When Fe on Ga's site next to a vacancy of N in wurtzite GaN [P63mc] (charge +3, spin 5/2, about C3v symmetry, nucleus: Ga with 4 N at 1.93 to 1.95 Å, 5.0 Å from the atom with the most spin, mean of 3 alike) is calculated with DD-PBE0 on HSE06 geometries (remark: the isotropic part lacks core polarization), the Fermi contact term for ⁶⁹Ga is 0.41 MHz and the Ga-69 dipolar hyperfine constant A_dip (A∥ = A_iso + 2A_dip) is 0.14 MHz. We ran hybrid DFT (HSE06) on C on O's site in beta-Ga2O3 [C2/m] (charge +3, spin 1/2, on the O site with 3 Ga at a mean 1.91 Å, about C1 symmetry, nucleus: Ga with 5 O at 1.90 to 2.01 Å, 3.41 Å from the atom with the most spin) (remark: this charge is never the stable one; the isotropic part lacks core polarization) and found that its Fermi contact term for ⁶⁹Ga is 17.1 MHz and its Ga-69 dipolar hyperfine constant A_dip (A∥ = A_iso + 2A_dip) is 1.65 MHz.